First-principles data

Compound; Symmetry; System; Theory; Remark; Change in tellurium 3d binding energy from its perfect-crystal value [eV]
zinc-blende CdTe; F-43m; Zr_Cd defect, charge +2, atom: Te with 1 Zr at 2.78 Å and 3 Cd at 2.98 Å, 2.8 Å from the defect; HSE06 ΔSCF on r2SCAN geometries; such values missed their lab check, which had only other elements; 0.83